DFT results

- CaZn5Al7 (Imm2): DFT-r2SCAN plasma frequency 6.13 eV, rms Fermi velocity 7.90 ×10⁵ m/s, resistivity times mean free path 11.1 ×10⁻¹⁶ Ω m², lowest plasma frequency 5.88 eV, highest plasma frequency 6.52 eV, resistivity times mean free path along best axis 10.2 ×10⁻¹⁶ Ω m²
- Rb2Pb2Te2Se (C2/m): r²SCAN+rVV10 energy above hull 76 meV/atom, cohesive energy 3.01 eV/atom, density 5.19 g/cm³, formation energy with spin-orbit coupling -0.744 eV/atom
- Fe4Ir5Ga (P4/mmm): DFT-r2SCAN field gradient Vzz (Ga) -1.90 ×10²¹ V/m², field gradient's asymmetry (Ga) 0.00, quadrupole coupling size (Ga) 7.85 MHz, highest NQR line (Ga) 3.92 MHz
- CuZnP (C2): DFT-r2SCAN states at the Fermi level per eV per atom of its element (Cu 3d) 0.007, states at the Fermi level per eV per atom of its element (Zn 3d) 0.001, states at the Fermi level per eV per atom of its element (P 3p) 0.020
- Sc2ZrN3 (Immm): DFT-r2SCAN elastic constant (C11) 464 GPa, elastic constant (C12) 110 GPa, elastic constant (C13) 116 GPa, elastic constant (C22) 479 GPa, elastic constant (C23) 113 GPa, elastic constant (C33) 458 GPa
- Ca3Cr3N5 (P-1): DFT-r2SCAN net moment 0.00 μB per atom
- RbLi2SbS4 (I-42m): r²SCAN+rVV10 nearest neighbours (Sb–S) 2.34 Å, nearest neighbours (Li–S) 2.57 Å, nearest neighbours (Rb–S) 3.21 Å
- double perovskite Ba2NiOsO6: r²SCAN+U (remark: metallic, and in good metals electrons carry most of the heat) electronic thermal conductivity by Wiedemann Franz at 300 K (PBEsol) 10 W/(m K), bulk over shear modulus 2.17, longitudinal sound speed 5.46 km/s, transverse sound speed 2.92 km/s, mean sound speed 3.26 km/s, Debye temperature 413 K, minimum lattice thermal conductivity 1.1 W/(m K)
- Ti3NbMn (C2/m): DFT-r2SCAN nearest neighbours (Ti–Mn) 2.44 Å, nearest neighbours (Mn–Mn) 2.53 Å, nearest neighbours (Ti–Nb) 2.80 Å
- La4Co3Cu (Pmm2): DFT-r2SCAN nearest neighbours (Co–Co) 2.34 Å, nearest neighbours (Co–Cu) 2.38 Å, nearest neighbours (La–Co) 2.41 Å
- Ho2Pt (Pnma): DFT-r2SCAN states at the Fermi level per eV per atom of its element (Ho 5d) 0.95, states at the Fermi level per eV per atom of its element (Pt 5d) 0.14
- Sc4B3C4 (Cmmm): DFT-r2SCAN volume 11.3 Å³ per atom